Calculated properties

| crystal | symmetry | system | theory | result | measured |
|---|---|---|---|---|---|
| Al₄As₃GaN₂ | R3m | +1.5% biaxial strain parallel to (0001), zero out-of-plane strain | r2SCAN | density of states within about 0.2 eV of the Fermi level 0.037 states/eV per atom; energy relative to the unstrained cell 5.292 meV/atom; mean in-plane stress, positive in tension 3.139 GPa | - |
| GaAl2Sb3 | P3m1 | - | GW (G0W0@PBE) | theoretical smallest direct gap 0.972 eV | - |
| LaRhScSi₂ | I-4m2 | - | r2SCAN | resistivity at 300 K 65 μΩ cm | - |
| Ca₂SeTe | P4/mmm | - | WC | theoretical smallest direct gap 1.651 eV | - |
| In₂Mg₃Zn | P4/mmm | - | r2SCAN | volume 21 Å³/atom | - |
| MgO₃Si | R32 | - | r2SCAN | lowest optical phonon at the zone centre (negative if imaginary) 235.7 cm⁻¹; mean lattice thermal conductivity at 300 K 18.93 W/(m K); lattice thermal conductivity across the c axis at 300 K 17.03 W/(m K); lattice thermal conductivity along the c axis at 300 K 22.74 W/(m K); mean lattice thermal conductivity at 300 K with a single isotope of each element 19.17 W/(m K) | MgO3Si (enstatite, Pbca): thermal conductivity 4.5 W/(m K) (298 K, average of literature measurements, mostly 20-35 C), thermal conductivity 4.34 W/(m K) (293 K) |
| Lu₂Mn₃NiSi₄ | C222 | - | v2-sregTM | magnetic moment 0.5 μB/atom | - |
| MgO₆Sr₂Te | C2/m | - | PBEsol | shear modulus (Hill average) 49.81 GPa; Young's modulus (Hill average) 132.5 GPa; Poisson's ratio (Hill average) 0.330; longitudinal speed of sound in a polycrystal 5.895 km/s; transverse speed of sound in a polycrystal 2.969 km/s | - |